Simulation summary

trigonal Ti2VSnSe8 (space group P-3m1), -3.6% biaxial strain in the (0001) plane | PBE+D3(BJ) | strain normal to the (0001) plane 3.078 %
tetragonal K2PtH4 (space group I4/mmm), -2.4% uniaxial strain along [100], other dimensions held | HSE06@PBE | theoretical smallest direct gap 3.870 eV
orthorhombic Mn2Fe3Co3 (space group Pmm2) | DFT (PBEsol) (remark: doubtful) | lattice constant a 2.432 Å | lattice constant b 7.779 Å | lattice constant c 4.229 Å | density 9.425 g/cm³ | mean distance to the nearest neighbour 2.388 Å | shortest distance from Fe to its first shell of neighbours 2.378 Å
VNiZn (space group Imm2) | DFT (PBEsol) | volume 12.0 Å³/atom